{"compound": "initially bare TiN(100), then modified (N replaced by 2 O: 11.2 per nm²)", "system": "recoil ejection of TiO from the surface, kick along the outward normal to the group TiO as a whole with ligands that it shared with its neighbours, which has 4 Ti-O and 2 O-Ti bonds to the surface and whose Ti lies 0.44 Å below the highest atom, 0.71 nm² cell at 0 K, one trajectory after a recoil of 11.08 eV", "method": "r2SCAN molecular dynamics", "restoring force on TiO at 9.19 fs [eV/Å]": 3.09, "restoring force on TiO at 19.46 fs [eV/Å]": 4.11, "restoring force on TiO at 30.88 fs [eV/Å]": 4.22, "restoring force on TiO at 44.63 fs [eV/Å]": 3.63, "restoring force on TiO at 61.09 fs [eV/Å]": 2.51, "restoring force on TiO at 83.55 fs [eV/Å]": 1.33}